Computed values

At the transition-state theory on rev-vdW-DF2//r2SCAN+rVV10 level, the etch step (*Si)SiHCl2 + H2O(g) → *SiH + SiHCl2(OH)(g) (H2O breaking the last Si-Si back bond) on H/Si(111) at a coverage of one H on every top-layer Si atom (1.15 nm² cell) (remark: r2SCAN+rVV10 missed its lab check on barriers) shows a log₁₀ of the barrier-crossing rate (s⁻¹ per free site) from the gas phase at 25 °C and 1 Torr of -18.4, a log₁₀ of the barrier-crossing rate (s⁻¹ per free site) from the gas phase at 250 °C and 1 Torr of -9.5, a log₁₀ of the barrier-crossing rate (s⁻¹ per free site) from the gas phase at 600 °C and 1 Torr of -4.6, a log10 of the rate constant in s⁻¹ for reaction from the adsorbed state at 25 °C of -12.7 and a log10 of the rate constant in s⁻¹ for reaction from the adsorbed state at 250 °C of -2.9. According to transition-state theory on rev-vdW-DF2//r2SCAN+rVV10, the etch step (*O)3Si(OH) + HBr(g) → (*O)3SiBr + H2O(g) (HBr replacing OH) on α-cristobalite SiO2(101) with 4.9 single silanols per nm² (1.63 nm² cell) (remark: r2SCAN+rVV10 missed its lab check on barriers) has a log10 r (r in s⁻¹ per free site) from the gas phase at 1 Torr, 25 °C of -11.4, a log10 r (r in s⁻¹ per free site) from the gas phase at 1 Torr, 250 °C of -5.5, a log10 r (r in s⁻¹ per free site) from the gas phase at 1 Torr, 600 °C of -2.3, a log10 of the rate constant (s⁻¹) from the adsorbed state at 25 °C of -6.6, a log10 of the rate constant (s⁻¹) from the adsorbed state at 250 °C of 1.7 and a log10 of the rate constant (s⁻¹) from the adsorbed state at 600 °C of 6.1. At the transition-state theory on ωB97M-V//r2SCAN+rVV10 with a CCSD(T) cluster correction level, the etch step (*Ge)2GeF2 + HF(g) → (*Ge)GeF3 + *GeH (HF breaking the Ge-Ge back bond; once the site has reacted with 1 HF) on (100)-(2×1) Si₀.₅Ge₀.₅ with one H on each dimer atom (1.22 nm² cell) (remark: r2SCAN+rVV10 missed its lab check on barriers; one random arrangement of the alloy) shows a log10 r (r in s⁻¹ per free site) from the gas phase at 1 Torr, 25 °C of -26.6, a log10 r (r in s⁻¹ per free site) from the gas phase at 1 Torr, 250 °C of -13.9, a log10 r (r in s⁻¹ per free site) from the gas phase at 1 Torr, 600 °C of -7.0, a log10 of the rate constant (s⁻¹) from the adsorbed state at 25 °C of -23.2, a log10 of the rate constant (s⁻¹) from the adsorbed state at 250 °C of -7.8 and a log10 of the rate constant (s⁻¹) from the adsorbed state at 600 °C of 0.4. At the transition-state theory on ωB97M-V//r2SCAN+rVV10 with a CCSD(T) cluster correction level, the reaction PH3(g) + H* → PH2* + H2(g) (exchange with a surface group; the two bonds swap partners) at a surface Ge atom on H-terminated Ge(110) (1.36 nm² cell) (remark: not checked against measurements) shows a log10 r (r in s⁻¹ per free site), from the gas phase at 1 Torr and 300 °C of -17.5, a log10 r (r in s⁻¹ per free site), from the gas phase at 1 Torr and 400 °C of -14.4 and a log10 r (r in s⁻¹ per free site), from the gas phase at 1 Torr and 500 °C of -12.1. According to transition-state theory on ωB97M-V//r2SCAN+rVV10 with a CCSD(T) cluster correction, the etch step (*N)Si(OH)3 + H2O(g) → *NH + Si(OH)4(g) (H2O breaking the last Si-N back bond; once the site has reacted with 2 H2O) on β-Si₃N₄(0001) with surface densities of 6.0 NH₂/nm² and 6.0 NH/nm² (1.50 nm² cell) (remark: r2SCAN+rVV10 missed its lab check on barriers) has a log10 r (r in s⁻¹ per free site) from the gas phase at 1 Torr, 25 °C of -20.5, a log10 r (r in s⁻¹ per free site) from the gas phase at 1 Torr, 250 °C of -10.9, a log10 r (r in s⁻¹ per free site) from the gas phase at 1 Torr, 600 °C of -5.7, a log10 of the rate constant (s⁻¹) from the adsorbed state at 25 °C of -17.6, a log10 of the rate constant (s⁻¹) from the adsorbed state at 250 °C of -4.9 and a log10 of the rate constant (s⁻¹) from the adsorbed state at 600 °C of 2.0.